rev-vdW-DF2//r2SCAN+rVV10 gives the reaction Hf(NMe2)4 → C8H23HfN4* + H* (by C-H scission; Hf(NMe2)4 = tetrakis(dimethylamido)hafnium) at a full inhibitor layer of (diethylamino)trimethylsilane (bound by SiMe3(NEt2) → SiC7H18N* + ½ H2; 2.0 per nm²), less one molecule per cell, on clean W(110) (simulation cell cross-section 1.48 nm²) (remark: not checked against measurements) a reaction energy (from the separated reactants to the adsorbed products) of -2.17 eV. DFT-HSE06 predicts that vanadium on Mo's site beside a vacancy of S in free-standing monolayer 2H-MoS2 (remark: such values missed their lab check) has a transition level above valence band (-1/-2) of 2.53 eV, a transition level below conduction band (-1/-2) of -0.30 eV and a transition level relative to the vacuum level (-1/-2) of -3.85 eV. LAK on r2SCAN geometries predicts that an O atom (bonded to 2 In and 2 Zn; 3.87 Å from the defect) at interstitial H (charge +1; as a hydroxyl; nearest metals Ga at 2.3 Å, Zn at 2.5 Å, Zn at 2.7 Å, In at 2.8 Å and In at 3.5 Å) in amorphous InGaZnO4 quenched at 270 K/ps (remark: such values missed their lab check; a learned potential made the glass; includes a lasting rearrangement of the glass) has a quadrupole coupling C_Q of ¹⁷O of -1.68 MHz. HSE06 (relaxed in HSE06) gives interstitial O in amorphous Ga-Zn-O with an Ga/Zn atomic ratio of 1/5 (at the position where it settles into a peroxide moiety at charge 0, one O bridging Zn atoms at 1.93 and 2.08 Å, the other bridging Zn atoms at 1.94 and 1.98 Å) (remark: a learned potential made the glass; not checked against measurements, and a related check on crystals missed; one site in one model; a lower form of another sort isn't counted) a transition level below conduction band (0/-1) of 0.52 eV and a transition level above valence band (0/-1) of 2.00 eV.